Crystal; Space group; Case; Functional; Remark; E_int − E_min, with E_int for the true interstitial and E_min for the lowest-energy form, on a host site [eV]
HfN; Fm-3m, cubic; Ga interstitial migration; PBEsol on r2SCAN geometries; not checked against measurements; 2.80
TiSi; Pnma, orthorhombic; Nb interstitial migration, lattice constants b < c < a; r²SCAN; not checked against measurements; 0.78